At the r2SCAN+rVV10, against HSE06's band edges level, a substitutional Ge impurity at the As site (Ge_As) in triclinic InAs3O6 (space group P-1) (remark: relaxed again to an a axis 8% shorter than its try's) shows a defect's donor level, below the conduction-band bottom of 2.44 eV, a defect's acceptor level, above the valence-band top of 2.05 eV and a defect's deepest level, from the nearer band edge of 2.05 eV.
At the r2SCAN, against HSE06's band edges level, a substitutional Ga impurity at the Ge site (Ga_Ge) in β-cristobalite-type germanium dioxide (space group I-42d) shows a defect's donor level, below the conduction-band bottom of 4.70 eV.
At the r2SCAN, against HSE06's band edges level, N on O's site in AlPaO4 (space group I41/amd) shows a defect's donor level, below the conduction-band bottom of 3.21 eV, a defect's deepest level, from the nearer band edge of 1.83 eV, a defect's acceptor level, above the valence-band top of 1.83 eV and a defect's classical barrier to capture of 0.43 eV.
According to r2SCAN+rVV10, against HSE06's band edges, a H interstitial defect (H_i) in 3R-indium monoselenide has a defect's donor level, below the conduction-band bottom of 0.48 eV, a defect's acceptor level, above the valence-band top of 0.67 eV, a defect's deepest level, from the nearer band edge of 0.48 eV and a formation energy of interstitial H⁺ at the valence-band top of 1.21 eV.
According to r2SCAN, against HSE06's band edges, a Cl interstitial defect (Cl_i) in orthorhombic CdSiN2 (space group Pna21) has a defect's donor level, below the conduction-band bottom of 0.75 eV, a defect's acceptor level, above the valence-band top of 2.16 eV and a defect's deepest level, from the nearer band edge of 0.75 eV.
At the r2SCAN, against HSE06's band edges level, an Ag interstitial defect (Ag_i) in monoclinic monocalcium aluminate (space group P21/m) shows a defect's donor level, below the conduction-band bottom of 1.51 eV, a defect's deepest level, from the nearer band edge of 1.51 eV and a defect's acceptor level, above the valence-band top of 5.83 eV.
According to r2SCAN+rVV10, against HSE06's band edges, interstitial H in Hg3Ge23 (space group Pm-3n) has a defect's donor level, below the conduction-band bottom of 0.19 eV, a defect's acceptor level, above the valence-band top of 1.11 eV, a defect's deepest level, from the nearer band edge of 0.19 eV and a formation energy of interstitial H⁺ at the valence-band top of 1.01 eV.
According to r2SCAN+rVV10, against HSE06's band edges, a H interstitial defect (H_i) in orthorhombic SbSe2 (space group Cmc21) has a defect's donor level, below the conduction-band bottom of 0.85 eV, a defect's acceptor level, above the valence-band top of 0.36 eV, a defect's deepest level, from the nearer band edge of 0.36 eV and a formation energy of interstitial H⁺ at the valence-band top of 0.93 eV.
According to r2SCAN, against HSE06's band edges, a substitutional N impurity at the O site (N_O) in δ-strontium metasilicate has a defect's donor level, below the conduction-band bottom of 5.38 eV, a defect's acceptor level, above the valence-band top of 2.80 eV and a depth of N's deepest level of 2.80 eV.
At the r2SCAN, against HSE06's band edges level, a H interstitial defect (H_i) in orthorhombic ZnBe3Te4 (space group Pmn21) shows a defect's donor level, below the conduction-band bottom of 1.89 eV, a defect's acceptor level, above the valence-band top of 0.71 eV, a defect's deepest level, from the nearer band edge of 0.71 eV and a formation energy of interstitial H⁺ at the valence-band top of 1.50 eV.
According to r2SCAN, against HSE06's band edges, a substitutional B impurity at the Si site (B_Si) in tetragonal silicon ditelluride (space group I-42d) has a defect's donor level, below the conduction-band bottom of 2.02 eV, a defect's acceptor level, above the valence-band top of 1.01 eV and a defect's deepest level, from the nearer band edge of 1.01 eV.
At the r2SCAN, against HSE06's band edges level, interstitial H in BeSi3As2 (space group P-4m2) shows a defect's donor level, below the conduction-band bottom of 0.47 eV, a defect's deepest level, from the nearer band edge of 0.47 eV, a defect's acceptor level, above the valence-band top of 0.72 eV and a formation energy of interstitial H⁺ at the valence-band top of 1.32 eV.
According to r2SCAN, against HSE06's band edges, a H interstitial defect (H_i) in tetragonal Zn3TeS2 (space group I-4m2) has a defect's donor level, below the conduction-band bottom of 0.90 eV, a defect's acceptor level, above the valence-band top of 1.28 eV, a defect's deepest level, from the nearer band edge of 0.90 eV and a formation energy of interstitial H⁺ at the valence-band top of 0.84 eV.
According to r2SCAN, against HSE06's band edges, a substitutional C impurity at the N site (C_N) in cubic ordered Ga0.5Al0.5N (space group F-43m) has a defect's donor level, below the conduction-band bottom of 3.29 eV, a defect's acceptor level, above the valence-band top of 1.44 eV, a defect's deepest level, from the nearer band edge of 1.44 eV, a peak of the defect's emission of 2.10 eV and a defect's classical barrier to capture of 2.18 eV.
At the r2SCAN, against HSE06's band edges level, a H interstitial defect (H_i) in monoclinic indium borate (space group C2) shows a defect's donor level, below the conduction-band bottom of 0.69 eV, a defect's acceptor level, above the valence-band top of 3.94 eV, a defect's deepest level, from the nearer band edge of 0.69 eV and a formation energy of interstitial H⁺ at the valence-band top, from H2 gas of -1.92 eV.
At the r2SCAN+rVV10, against HSE06's band edges level, a H interstitial defect (H_i) in tetragonal Al2GeTe (space group I-42d) shows a defect's donor level, below the conduction-band bottom of 0.97 eV, a defect's acceptor level, above the valence-band top of 0.65 eV, a defect's deepest level, from the nearer band edge of 0.65 eV and a formation energy of interstitial H⁺ at the valence-band top of 0.82 eV.
According to r2SCAN+rVV10, against HSE06's band edges, a H interstitial defect (H_i) in rhombohedral TlDySe2 (space group R-3m) (remark: 4f levels left out) has a defect's donor level, below the conduction-band bottom of 1.45 eV, a defect's acceptor level, above the valence-band top of 0.25 eV and a defect's deepest level, from the nearer band edge of 0.25 eV.
At the r2SCAN, against HSE06's band edges level, a substitutional N impurity at the S site (N_S) in cubic ordered Mg0.75Cd0.25S (space group P-43m) shows a defect's donor level, below the conduction-band bottom of 3.10 eV, a defect's deepest level, from the nearer band edge of 1.17 eV and a height of N's acceptor level above the valence-band top of 1.17 eV.
At the r2SCAN+rVV10, against HSE06's band edges level, a H interstitial defect (H_i) in orthorhombic CuHgTeI (space group Pna21) shows a defect's donor level, below the conduction-band bottom of 1.03 eV, a defect's acceptor level, above the valence-band top of 0.68 eV, a defect's deepest level, from the nearer band edge of 0.68 eV and a formation energy of interstitial H⁺ at the valence-band top of 1.15 eV.
At the r2SCAN, against HSE06's band edges level, interstitial H in Cu2BeSiTe4 (space group I-4) shows a defect's donor level, below the conduction-band bottom of 0.95 eV, a defect's acceptor level, above the valence-band top of 0.39 eV, a defect's deepest level, from the nearer band edge of 0.39 eV and a formation energy of interstitial H⁺ at the valence-band top of 1.55 eV.
According to r2SCAN, against HSE06's band edges, interstitial Ag in SrLaAlHfO6 (space group R3) has a defect's donor level, below the conduction-band bottom of 1.74 eV, a defect's acceptor level, above the valence-band top of 4.37 eV and a defect's deepest level, from the nearer band edge of 1.74 eV.
At the r2SCAN, against HSE06's band edges level, a F interstitial defect (F_i) in orthorhombic bismuth tungstate (space group Aea2) shows a defect's donor level, below the conduction-band bottom of 1.97 eV, a defect's deepest level, from the nearer band edge of 1.33 eV and a defect's acceptor level, above the valence-band top of 1.33 eV.
According to r2SCAN, against HSE06's band edges, a H interstitial defect (H_i) in orthorhombic GaBAs2 (space group Pna21) has a defect's donor level, below the conduction-band bottom of 1.13 eV, a defect's acceptor level, above the valence-band top of 0.35 eV, a defect's deepest level, from the nearer band edge of 0.35 eV and a formation energy of interstitial H⁺ at the valence-band top of 1.81 eV.
According to r2SCAN, against HSE06's band edges, a substitutional Ni impurity at the Cu site (Ni_Cu) in monoclinic K4Cu2Te2S (space group C2/c) has a defect's donor level, below the conduction-band bottom of 2.21 eV, a defect's acceptor level, above the valence-band top of 2.17 eV, a defect's deepest level, from the nearer band edge of 0.66 eV, a peak of the defect's emission of 1.77 eV and a defect's classical barrier to capture of 1.94 eV.
At the r2SCAN, against HSE06's band edges level, a H interstitial defect (H_i) in tetragonal SrPbSIF (space group P4/nmm) shows a defect's donor level, below the conduction-band bottom of 0.94 eV, a defect's acceptor level, above the valence-band top of 1.23 eV, a defect's deepest level, from the nearer band edge of 0.94 eV and a formation energy of interstitial H⁺ at the valence-band top of 0.28 eV.
At the r2SCAN, against HSE06's band edges level, a substitutional P impurity at the S site (P_S) in rhombohedral ordered CaHf0.25Zr0.75S3 (space group R3) shows a defect's donor level, below the conduction-band bottom of 1.54 eV.
At the r2SCAN, against HSE06's band edges level, interstitial Cl in fergusonite YNbO4 (space group C2/c) shows a defect's donor level, below the conduction-band bottom of 3.17 eV, a defect's deepest level, from the nearer band edge of 2.07 eV and a defect's acceptor level, above the valence-band top of 2.07 eV.
At the r2SCAN, against HSE06's band edges level, interstitial H in CuAlTe2 (space group Pna21) shows a defect's donor level, below the conduction-band bottom of 1.65 eV, a defect's acceptor level, above the valence-band top of 0.50 eV, a defect's deepest level, from the nearer band edge of 0.50 eV and a formation energy of interstitial H⁺ at the valence-band top of 1.34 eV.
According to r2SCAN, against HSE06's band edges, a substitutional Ca impurity at the Dy site (Ca_Dy) in orthorhombic Pr6Dy9H4O15F11 (space group Amm2) (remark: 4f levels left out) has a defect's donor level, below the conduction-band bottom of 1.02 eV, a defect's deepest level, from the nearer band edge of 1.02 eV and a defect's acceptor level, above the valence-band top of 2.68 eV.
At the r2SCAN, against HSE06's band edges level, a substitutional Sb impurity at the Te site (Sb_Te) in hexagonal LiBa3SiTe4I3 (space group P63) shows a defect's donor level, below the conduction-band bottom of 1.70 eV, a defect's acceptor level, above the valence-band top of 1.35 eV, a defect's deepest level, from the nearer band edge of 1.15 eV and a defect's classical barrier to capture of 0.61 eV.
At the r2SCAN, against HSE06's band edges level, a substitutional Li impurity at the Zn site (Li_Zn) in tetragonal Zn2PCl (space group I-42d) shows a defect's donor level, below the conduction-band bottom of 1.72 eV, a defect's acceptor level, above the valence-band top of 1.22 eV and a defect's deepest level, from the nearer band edge of 1.22 eV.
At the r2SCAN, against HSE06's band edges level, a substitutional P impurity at the S site (P_S) in tetragonal K2Li2Zn3S5 (space group I-4) shows a defect's donor level, below the conduction-band bottom of 3.19 eV, a defect's acceptor level, above the valence-band top of 1.43 eV and a defect's deepest level, from the nearer band edge of 1.43 eV.